First-principles data

Calculations on MnFeNiPt$_5$ (Immm, #71) with GGA-PBEsol yield a ΔE$_f$ of -0.24 eV per atom.
With GGA-PBEsol, we obtain for rhodium trifluoride (RhF$_3$) (R$\bar{3}$c, #167) a ΔE$_f$ of -1.56 eV per atom. As measured, RhF3 (R-3c) has a formation enthalpy of -143.6 kcal/mol (298 K).
With SCAN, we obtain for BeSnAs2 (R3m) (remark: doubtful: it includes the strain energy of another functional's geometry) a ΔE$_f$ of -0.14 eV per atom.
Calculations on TiTaSi$_4$ (P2$_1$/m, #11) with DFT-LDA (remark: doubtful: it includes the strain energy of another functional's geometry) yield a ΔE$_f$ of -0.51 eV per atom.
With MACE-MPA-0 (machine-learned potential), we obtain for CoNiB2 (C2/m) a ΔE$_f$ of -0.29 eV per atom.
With PET-OMat-S (machine-learned potential), we obtain for Ge$_2$STe (Cm, #8) a ΔE$_f$ of -0.14 eV per atom.
Calculations on ilmenite-type ZnGeO3 (R-3) with SevenNet-0 (machine-learned potential) yield a ΔE$_f$ of -1.59 eV per atom.
With optB88-vdW, we obtain for NaLiTaNbO6 (R3) (remark: doubtful: it includes the strain energy of another functional's geometry) a ΔE$_f$ of -2.93 eV per atom.
Calculations on a 2D slab of InGaSe$_2$ with PBEsol+D3(BJ) yield a ΔE$_f$ of -0.24 eV per atom.
Calculations on a sheet of Sn3GeS4Se4 (P3m1) (1 layer) with PET-OMat-S+D3(BJ) (machine-learned potential) yield a ΔE$_f$ of -0.30 eV per atom.
Calculations on Cs$_2$Ni$_2$PdSe$_4$ (C2/m, #12) with SevenNet-0 (machine-learned potential) yield a ΔE$_f$ of -0.69 eV per atom.
Calculations on ScZnAlO$_4$ (R3m, #160) with revPBE (remark: doubtful: it includes the strain energy of another functional's geometry) yield a ΔE$_f$ of -2.64 eV per atom.